{"compound": "ScInAlN3", "space_group": "P3m1", "method": "LAK", "remark": "doubtful: it includes the strain energy of another functional's geometry", "energy of formation [eV/atom]": -1.11}
{"compound": "Hf6Al2C", "space_group": "Fm-3m", "method": "SevenNet-0 (machine-learned potential)", "energy of formation [eV/atom]": -0.47}
{"compound": "AuGaSeTe", "space_group": "R3m", "method": "rVV10", "energy of formation [eV/atom]": -0.05}
{"compound": "Li2MgI4", "space_group": "P-1", "method": "PBEsol", "energy of formation [eV/atom]": -1.32}
{"compound": "Ga7P3As4", "space_group": "R3m", "method": "BLYP", "remark": "doubtful: it includes the strain energy of another functional's geometry", "energy of formation [eV/atom]": -0.36}
{"compound": "Ba4ZnAg2Al", "space_group": "Cm", "method": "r2SCAN", "energy of formation [eV/atom]": -0.21}
{"compound": "CaZnSi", "space_group": "P-6m2", "method": "RPA@r2SCAN", "remark": "doubtful: it includes the strain energy of another functional's geometry", "energy of formation [eV/atom]": -0.38}
{"compound": "Cu3Ag", "space_group": "I4/mmm", "method": "r2SCAN+SOC", "energy of formation [eV/atom]": 0.10}
{"compound": "Ti5Ir7", "space_group": "P-3m1", "method": "r2SCAN", "remark": "doubtful: it includes the strain energy of another functional's geometry", "energy of formation [eV/atom]": -0.62}
{"compound": "NbGeC2", "space_group": "P3m1", "method": "vdW-DF-cx", "remark": "doubtful: it includes the strain energy of another functional's geometry", "energy of formation [eV/atom]": 0.33}
{"compound": "TiMoSi2C4", "space_group": "P3m1", "method": "HSE06", "energy of formation [eV/atom]": 0.11}
{"compound": "Ti2W2Co2NiPt", "space_group": "Cmmm", "method": "SevenNet-0 (machine-learned potential)", "energy of formation [eV/atom]": -0.32}